{"compound": "hexagonal gallium nitride", "system": "point defect Au(i), charge 0, spin 1/2, about C1 symmetry, nucleus: Ga with 4 N at 1.93 to 1.95 Å, 4.92 Å from the atom with the most spin", "method": "r²SCAN on HSE06 geometries", "⁶⁹Ga quadrupole coupling constant [MHz]": 2.74, "N↑ − N↓ in the atom's Voronoi cell [electrons]": 0.011}